Rb6PbCl8 [R-3] by HSE → calculated direct gap E_g^dir 5.51 eV, calculated band-gap energy (incl. SOC) 4.62 eV, calculated lowest direct energy gap with spin–orbit effects 4.66 eV
AgAuZn4 [C2/m] by r²SCAN → interband imaginary permittivity ε″ at 0.5 eV 37, interband imaginary permittivity ε″ at 0.75 eV 37, interband imaginary permittivity ε″ at 1 eV 44, interband imaginary permittivity ε″ at 1.25 eV 36, interband imaginary permittivity ε″ at 1.5 eV 21, interband imaginary permittivity ε″ at 2 eV 18
Tl3AcNp2Te6 [C2/m] by r2SCAN+rVV10 → electron effective mass m_n* (density of states) 1.7 m₀, effective conduction band density of states (300 K) 5.6e+19 cm⁻³, energy offset of the next same-spin conduction band 0.00 eV, separation between the spin-up and spin-down conduction band minima 0.37 eV, hole effective mass 0.42 m₀, m*_DOS,h 0.34 m₀
Ti2Pd3Cu [P4mm] by r²SCAN → formation enthalpy -0.6 eV atom⁻¹
CaCu4Ge2 [R-3m] by r²SCAN → CIELAB lightness L* 83, a* coordinate in CIELAB color space -6, CIELAB b* 27, C*_ab 27
K3HgPb4 [Pmmn] by r²SCAN → 6p orbital population per Pb atom (occupied states) 2.8, normalized first moment of the occupied Pb 6p projected density of states about E_F -2.25 eV
KHgBe2F8 [C2/m] by r²SCAN → effective hole mass 10° away from the [10−1] direction 7.3 m₀, b-axis hole mass m_h,b 7.9 m₀
SrIrPtGa2 [P4/nmm] by r²SCAN → average volume per atom 19 Å3/atom
YPd5Au2 [I4/mmm] by r²SCAN → average Y Bader charge 1.74 e, average Pd Bader charge -0.31 e, average Au Bader charge -0.10 e
Sr3MgIn3 [C2/m] by r²SCAN → 5s orbital population per In atom (occupied states) 1.5, normalized first moment of the occupied In 5s projected density of states about E_F -5.23 eV, 5p orbital population per In atom (occupied states) 3.1, normalized first moment of the occupied In 5p projected density of states about E_F -1.27 eV
C10H6Cl6HgN2 [P-4b2] by r2SCAN+rVV10 → EFG tensor eigenvalue V_zz for N -6.58 ×10²¹ V/m², asymmetry parameter η of the N EFG tensor 0.23, unsigned quadrupole coupling constant (QCC) of N 3.25 MHz, highest nuclear quadrupole resonance frequency of nitrogen 2.62 MHz
VCoB [P-62m] by r²SCAN (remark: metallic, and in good metals electrons carry most of the heat) → ratio of bulk modulus to shear modulus 1.46, v_l 8.65 km/s, shear sound velocity 5.18 km/s, average acoustic velocity 5.73 km/s, Debye temperature θ_D 807 K, minimum lattice thermal conductivity κ_min 2.4 W/(m K)
Sc2Fe5SiB2 [Pbam] by r²SCAN → partial DOS of Sc 3d states at E_F per eV and Sc atom 0.29, partial DOS of Fe 3d states at E_F per eV and Fe atom 0.53, partial DOS of Si 3p states at E_F per eV and Si atom 0.086, partial DOS of B 2p states at E_F per eV and B atom 0.086
Ca2MnS3 [Pnma] by r²SCAN → pressure derivative of the band gap -53.2 meV/GPa, calculated volume deformation potential of the band gap a_V 2.93 eV, calculated hydrostatic deformation potential of the lowest direct gap (dE/d ln V) 2.85 eV, d ln M/d ln V 0.14, bulk modulus B 55.1 GPa
Sr12Co10O27 [P1] by r2SCAN+U → net magnetic moment μ 0.0 Bohr magnetons per atom
Ti4TaBi2 [I4/mcm] by r²SCAN → nearest-neighbour spacing d(Ta–Ta) 2.64 Å, closest Ti–Ta contact distance 2.74 Å, closest Ti–Bi contact distance 2.93 Å
Sr24Ta8O43 [P1] by r²SCAN → formation enthalpy -3.2 eV atom⁻¹
Gd2UO6 [Immm] by HSE → calculated band gap E_g 3.0 eV
Ba4Bi3CuO12 [Im-3m] by r²SCAN → calculated band gap E_g 0.0 eV
AgCrGeSe3 [Cmcm] by r²SCAN → net magnetic moment μ 0.0 Bohr magnetons per atom
C17H11Cl2CuN3 [P-1] by r2SCAN+rVV10 → energy above hull (E_hull) 224 meV atom⁻¹, cohesion energy 5.30 eV atom⁻¹, density ρ 1.83 g/cm^3
CuAgIn [Ima2] by r²SCAN → unscreened Drude plasma frequency ħω_p 6.06 eV, minimum Drude plasma frequency over polarization directions 4.91 eV, first (lowest) plasmon energy 10.62 eV, negative of the ratio of the real to the imaginary part of the permittivity at 633 nm 0.87, total solar absorptance of an opaque surface 25 %, luminous transmittance of a 10 nm thick film 17 %
V5Si [Cmmm] by r²SCAN (remark: metallic, and in good metals electrons carry most of the heat) → ratio of bulk modulus to shear modulus 2.63, v_l 7.11 km/s, shear sound velocity 3.57 km/s, average acoustic velocity 4.01 km/s, Debye temperature θ_D 507 K, minimum lattice thermal conductivity κ_min 1.4 W/(m K)
YPt7Sb2P2 [I4/mmm] by r²SCAN → CIELAB lightness L* 81, a* coordinate in CIELAB color space -1, CIELAB b* 0.00, C*_ab 1
RbHCl2 [R-3m] by r2SCAN+rVV10 → calculated direct gap E_g^dir 5.88 eV
CsMo6Se7 [R-3] by HSE → calculated band gap E_g 0.0 eV [experiment: band gap 0 eV (a metal, no gap)]
Y3Te4 [Pbam] by r2SCAN+rVV10 → 4d orbital population per Y atom (occupied states) 2.0, 5s orbital population per Te atom (occupied states) 1.7, normalized first moment of the occupied Te 5s projected density of states about E_F -11.87 eV, 5p orbital population per Te atom (occupied states) 4.6, normalized first moment of the occupied Te 5p projected density of states about E_F -3.46 eV
T2-molybdenum borosilicide by r²SCAN → optical dielectric constant (real part, 633 nm) -9.0, dielectric loss factor ε″ at 633 nm wavelength 16
Cs2PrErSe4 [P2/m] by r2SCAN+rVV10 → formation enthalpy -2.0 eV atom⁻¹
Ag2CoCl6 [P2_1/c] by r2SCAN+U → avg. Bader vol. (Ag) 17.1 Å³, avg. Bader vol. (Co) 10.9 Å³, avg. Bader vol. (Cl) 27.9 Å³
Ba3Mg20In14 [Pm-3m] by r²SCAN → partial DOS of Ba 5d states at E_F per eV and Ba atom 0.60, partial DOS of In 5s states at E_F per eV and In atom 0.065, partial DOS of In 5p states at E_F per eV and In atom 0.44
Li2SnS3 [C2/c] by r²SCAN → elastic stiffness C46 3.8 GPa